Calculated properties

wurtzite AlN with 25% Mg and 8.33% W on the cation sublattice, fully relaxed Al₃₂Mg₁₂W₄N₄₈ supercell, one special quasi-random structure | DFT-LDA (remark: the same calculation in r2SCAN+rVV10 missed its lab check; the gap is narrow, which makes responses unsure) | optical permittivity perpendicular to c 5.60 | optical permittivity along c 5.85
Sc-substituted wurtzite GaN (25% of all cation sites) with neighboring c-plane cation layers filled one by one, no external stress, supercell composition Ga₃₆Sc₁₂N₄₈ | DFT-LDA (remark: the same calculation in r2SCAN+rVV10 missed its lab check) | optical permittivity perpendicular to c 6.18 | optical permittivity along c 6.14
wurtzite Al₀.₇₅Sc₀.₂₅N with Be on 4.17% of the cation sites and O on 4.17% of the anion sites, fully relaxed Al₃₄Sc₁₂Be₂N₄₆O₂ supercell, one special quasi-random structure | r²SCAN+rVV10 (remark: this method missed its lab check) | optical permittivity perpendicular to c 4.71 | optical permittivity along c 4.94
wurtzite ZnO with 8.33% Li and 8.33% B on the cation sublattice, fully relaxed Zn₄₀Li₄B₄O₄₈ supercell, one special quasi-random structure | DFT (r2SCAN) (remark: the same calculation in r2SCAN+rVV10 missed its lab check) | optical permittivity perpendicular to c 3.94 | optical permittivity along c 4.03